Computed values

monoclinic Ga<sub>2</sub>GeSiO<sub>7</sub> in Cm / optB88-vdW (remark: doubtful) / directionally averaged hole effective mass (harmonic mean): 2.145 mₑ
HfZrSe2Te2, sheet, +2.4% biaxial strain in its plane / PET-OMat-S (machine-learned potential) / E(ε) − E(0): 9.541 meV/atom / average in-plane stress (tensile positive): 1.427 N/m
cubic ZrSnSr<sub>2</sub>O<sub>6</sub> in Fm-3m / WC / atomic volume: 13.9 A^3/atom
trigonal Ge<sub>3</sub>C<sub>2</sub>S<sub>2</sub> in P3, +3% (0001) biaxial strain, out-of-plane dimension fixed / r2SCAN (remark: doubtful: the gap is so narrow that the bands may be crossed or inverted) / calculated band gap: 0.02 eV